First-principles data

At the r²SCAN+U level, Ac2CoFeO6 (space group P4/mmm) shows a cobalt electric field gradient (V_zz) of 4.06 ×10²¹ V/m², a quadrupole asymmetry parameter for cobalt of 0.76, an unsigned quadrupole coupling constant (QCC) of Co of 41.3 MHz, a position of the highest-frequency peak in the cobalt NQR spectrum of 8.29 MHz, an iron electric field gradient (V_zz) of -2.38 ×10²¹ V/m² and a quadrupole asymmetry parameter for iron of 0.01.

At the r²SCAN+rVV10 level, Ba3Te2F2 (space group C2/m) shows a tellurium electric field gradient (V_zz) of 6.57 ×10²¹ V/m², a quadrupole asymmetry parameter for tellurium of 0.15, a fluorine electric field gradient (V_zz) of -0.90 ×10²¹ V/m² and a quadrupole asymmetry parameter for fluorine of 0.01.

At the DFT (r2SCAN) level, Pb3TiO6 (space group Cmc21) shows a titanium electric field gradient (V_zz) of 4.42 ×10²¹ V/m², a quadrupole asymmetry parameter for titanium of 0.04, an unsigned quadrupole coupling constant (QCC) of Ti of 26.4 MHz and a position of the highest-frequency peak in the titanium NQR spectrum of 5.66 MHz.

At the DFT (r2SCAN) level, MnSi4P4 (space group P1) shows a manganese electric field gradient (V_zz) of -2.48 ×10²¹ V/m², a quadrupole asymmetry parameter for manganese of 0.82, an unsigned quadrupole coupling constant (QCC) of Mn of 19.8 MHz and a position of the highest-frequency peak in the manganese NQR spectrum of 5.39 MHz.

According to r²SCAN+rVV10, Ga2SbTe4Cl7 (space group P21/c) has an antimony electric field gradient (V_zz) of -19.9 ×10²¹ V/m², a quadrupole asymmetry parameter for antimony of 0.38, an unsigned quadrupole coupling constant (QCC) of Sb of 262 MHz and a position of the highest-frequency peak in the antimony NQR spectrum of 76.4 MHz.

According to DFT (r2SCAN), Sr2Rh3Ga5 (space group Ibam) has a strontium electric field gradient (V_zz) of 1.59 ×10²¹ V/m², a quadrupole asymmetry parameter for strontium of 0.51, an unsigned quadrupole coupling constant (QCC) of Sr of 11.7 MHz and a position of the highest-frequency peak in the strontium NQR spectrum of 1.91 MHz.

At the DFT (r2SCAN) level, La2Mg5Zn12 (space group R-3m) shows a lanthanum electric field gradient (V_zz) of -1.26 ×10²¹ V/m², a quadrupole asymmetry parameter for lanthanum of 0.00, an unsigned quadrupole coupling constant (QCC) of La of 6.25 MHz and a position of the highest-frequency peak in the lanthanum NQR spectrum of 1.34 MHz.

According to DFT (r2SCAN), Ag3SnI2F6 (space group C2/m) has a tin electric field gradient (V_zz) of 3.40 ×10²¹ V/m², a quadrupole asymmetry parameter for tin of 0.12, an iodine electric field gradient (V_zz) of -20.0 ×10²¹ V/m², a quadrupole asymmetry parameter for iodine of 0.92, an unsigned quadrupole coupling constant (QCC) of I of 333 MHz and a position of the highest-frequency peak in the iodine NQR spectrum of 89.4 MHz.